We ran HSE06 with spin-orbit coupling where it matters, over all directions on tetragonal GaPO4 (gallium(III) phosphate) (I-4, tetragonal) and found that its average electron effective mass is 0.56 m0.

When BaNiO2 (Cmcm) (carriers: electrons) is calculated with HSE06 with spin-orbit coupling where it matters, over all directions, the average electron effective mass is 0.74 m0.

We ran HSE06 with spin-orbit coupling where it matters, over all directions on orthorhombic BeSiN2 (beryllium silicon nitride) (Pmc21, orthorhombic) and found that its average electron effective mass is 0.44 m0.

When tetragonal ZnHgMg2Se4 (I-42m, tetragonal) is calculated with r2SCAN+rVV10, without spin-orbit coupling, over all directions, the average electron effective mass is 0.16 m0.

When triclinic NbTa15CuAg15O48 (P1, triclinic) is calculated with r2SCAN, over all directions, the average electron effective mass is 0.60 m0.

When ilmenite-type zinc tin trioxide is calculated with HSE06 with spin-orbit coupling where it matters, over all directions, the average electron effective mass is 0.24 m0.

We ran r2SCAN, over all directions on hexagonal ordered Ga0.25Al0.75N (P63mc, hexagonal) and found that its average electron effective mass is 0.28 m0.

When monoclinic AlBeMgCuS4 (P21/c, monoclinic) is calculated with r2SCAN, without spin-orbit coupling, over all directions, the average electron effective mass is 0.59 m0.

Measurements on CaO (phase not stated) find an electron mass of 0.68 m_e (700 to 800 K, polaron, Hall mobility). We ran r2SCAN, without spin-orbit coupling, over all directions on tetragonal CaO (burnt lime) (I4/m, tetragonal) and found that its average electron effective mass is 1.20 m0.

We ran r2SCAN, without spin-orbit coupling, over all directions on SrCa2O3 (C2/m) and found that its average electron effective mass is 0.56 m0.

When rhombohedral As2S9 (R32, rhombohedral) is calculated with r2SCAN+rVV10, without spin-orbit coupling, over all directions, the average electron effective mass is 0.55 m0.

When Ba7S3F8 (R-3m) is calculated with r2SCAN+rVV10, the average electron effective mass is 1.34 m0.

We ran r2SCAN+rVV10, without spin-orbit coupling, over all directions on rhombohedral BaSnF6 (barium hexafluorostannate) (R-3, rhombohedral) and found that its average electron effective mass is 0.66 m0.

We ran r2SCAN+rVV10 on trigonal CdCl2 (cadmium dichloride) (P-3m1, trigonal) and found that its average electron effective mass is 0.38 m0.

In experiments on SiC (alpha, wurtzite, P63mc), the electron mass is 0.6 m_e (300 K). We ran DFT (r2SCAN) on 8H-carborundum and found that its average electron effective mass is 0.37 m0.

When rhombohedral Ga2BeO4 (R-3, rhombohedral) is calculated with r2SCAN+rVV10, the average electron effective mass is 0.39 m0.

We ran r2SCAN, without spin-orbit coupling, over all directions on trigonal Ca23HgSb8B8O24 (P3, trigonal) and found that its average electron effective mass is 0.31 m0.

When PbSnO3 (R-3) is calculated with HSE06 with spin-orbit coupling where it matters, over all directions, the average electron effective mass is 1.29 m0.